RPBE on r2SCAN+rVV10 geometries predicts that single Re atom on S-deficient freestanding monolayer 1T-ZrS2, with a closest pair of S atoms removed from the top and bottom surfaces (remark: the same calculation in r2SCAN+rVV10 missed its lab check; includes a lasting relaxation of the sheet; the empty opening is metastable) has a binding strength at the deepest site, measured from the isolated atom (positive if bound) of 4.80 eV, a transition-state energy for penetration relative to the free atom of -3.51 eV, a relative energy of the deepest site (zero: adatom on pristine sheet) of -0.95 eV and an energy of the penetration transition state referenced to the adatom on the pristine sheet of 0.35 eV.

r2SCAN gives the complex of an interstitial O atom and a substitutional S_Mo defect in Mo (Im-3m) (108-site supercell, 4.09 Å apart, sharing 1 host neighbour, O beside 5 Mo) (remark: not checked against measurements; the interaction reaches far, so further shells and periodic images may matter) an E_b (positive if bound) of 0.601 eV.

PBEsol on rescaled r2SCAN geometries predicts that the Cu_Ru-C_i pair in Ru (P6_3/mmc) (96-site supercell, 3.31 Å apart, sharing 3 host neighbours, C beside 6 Ru) (remark: not checked against measurements) has an E_b (positive if bound) of 0.156 eV.

RPBE on r2SCAN+rVV10 geometries predicts that single Nb atom on suspended single-layer GaSe with one V_Se in the top face (remark: the same calculation in r2SCAN+rVV10 missed its lab check) has a binding strength at the deepest site, measured from the isolated atom (positive if bound) of 5.23 eV, a transition-state energy for penetration relative to the free atom of -1.71 eV, a relative energy of the deepest site (zero: adatom on pristine sheet) of -4.17 eV and an energy of the penetration transition state referenced to the adatom on the pristine sheet of -0.65 eV.

r2SCAN+rVV10 gives one Zn atom on a free-standing trigonal-prismatic (1H) MoTe2 monolayer missing one Te atom from its upper face (remark: this method missed its lab check) a binding strength at the deepest site, measured from the isolated atom (positive if bound) of 1.86 eV, a transition-state energy for penetration relative to the free atom of 0.97 eV, an energy at the most stable site relative to bulk Zn of -0.18 eV, an energy relative to bulk Zn at the transition state for passing through of 2.66 eV, a relative energy of the deepest site (zero: adatom on pristine sheet) of -1.65 eV and an energy of the penetration transition state referenced to the adatom on the pristine sheet of 1.18 eV.

RPBE on rescaled r2SCAN geometries gives a pair of substitutional Ta and P atoms on the Cu sublattice of Cu (Fm-3m) (108-site supercell) (remark: the same calculation in r2SCAN missed its lab check on indium's pairs in Cu and Ag) an E_b of the most stable configuration found (E_b > 0 for attraction) of 0.356 eV.

PBEsol on rescaled r2SCAN geometries predicts that the Mo-O pair (Mo on Al's site and interstitial O) in Al (Fm-3m) (108-site supercell) (remark: not checked against measurements; may not be converged with the k-mesh) has an E_b of the most stable configuration found (E_b > 0 for attraction) of 0.047 eV.

RPBE on r2SCAN+rVV10 geometries gives one Hf atom on free-standing monolayer GaS with one S vacancy in the upper face (remark: the same calculation in r2SCAN+rVV10 missed its lab check; a lower state that displaces an atom of the sheet isn't counted) a binding strength at the deepest site, measured from the isolated atom (positive if bound) of 4.38 eV and a relative energy of the deepest site (zero: adatom on pristine sheet) of -3.77 eV.

PBEsol on rescaled r2SCAN geometries gives the complex of off-centre C_Ni with one H interstitial in NiSi (Pnma) (MnP type structure, 96-site supercell, 2.71 Å apart, sharing 1 host neighbour, C beside 4 Si and 1 Ni, H beside 3 Ni and 2 Si) (remark: not checked against measurements; may include binding to the vacancy beside C; the interaction reaches far, so further shells and periodic images may matter) an E_b (positive if bound) of 0.046 eV.

RPBE on rescaled r2SCAN geometries predicts that the Cu-O complex (substitutional Cu and off-center substitutional O on two Ir sites) in Ir (Fm-3m) (108-site supercell, 4.85 Å apart, on lattice sites 4.72 Å apart, sharing no host neighbours, O beside 3 Ir) (remark: the same calculation in r2SCAN missed its lab check on indium's pairs in Cu and Ag; may include binding to the vacancy beside O) has an E_b (positive if bound) of 0.033 eV.

rev-vdW-DF2 on r2SCAN+rVV10 geometries predicts that one H atom on defective freestanding ML 1H-MoS2 (single S vacancy in the top plane) (remark: barely checked against measurements) has a BE at the most stable site (vs. gas-phase atom, positive if bound) of 2.65 eV, a deepest-site energy with respect to half a H2 molecule of -0.23 eV and a ΔE vs a pristine-sheet adatom (deepest site) of -1.87 eV.

PBEsol on rescaled r2SCAN geometries predicts that the Cu_Ru-O_i pair in AlRu (Pm-3m) (CsCl type structure, 108-site supercell, 4.71 Å apart, sharing no host neighbours, O beside 2 Al and 3 Ru) (remark: not checked against measurements; the interaction reaches far, so further shells and periodic images may matter) has an E_b (positive if bound) of -0.067 eV.

r2SCAN+rVV10 gives Ga single atom on defective free-standing 1H-MoSe2 monolayer with one missing Mo atom (remark: this method missed its lab check) a binding strength at the deepest site, measured from the isolated atom (positive if bound) of 5.25 eV, an energy at the most stable site relative to bulk Ga of -2.22 eV and a relative energy of the deepest site (zero: adatom on pristine sheet) of -4.01 eV.

RPBE on r2SCAN+rVV10 geometries predicts that a single Cr atom on unsupported pristine trigonal-prismatic (1H) monolayer MoS2 at 6% equibiaxial tensile strain (remark: the same calculation in r2SCAN+rVV10 missed its lab check) has a binding strength at the deepest site, measured from the isolated atom (positive if bound) of 1.45 eV and a transition-state energy for penetration relative to the free atom of -0.52 eV.

rev-vdW-DF2 on r2SCAN+rVV10 geometries predicts that single Sc atom on suspended single-layer 1T-PtS2 with one V_S in the top face (remark: the same calculation in r2SCAN+rVV10 missed its lab check; at its deepest site the atom has taken the place of one Pt, which it pushed off; a lower state that displaces an atom of the sheet isn't counted) has a binding strength at the deepest site, measured from the isolated atom (positive if bound) of 6.00 eV and a relative energy of the deepest site (zero: adatom on pristine sheet) of -1.66 eV.

RPBE-D3(0) on r2SCAN+rVV10 geometries gives a single Br atom on free-standing graphene with a six-atom, one-ring hole whose 6 edge atoms are each terminated by one H (remark: barely checked against measurements) a BE at the most stable site (vs. gas-phase atom, positive if bound) of 1.37 eV, a deepest-site energy with respect to half a Br2 molecule of -0.25 eV and a ΔE vs a pristine-sheet adatom (deepest site) of -0.57 eV.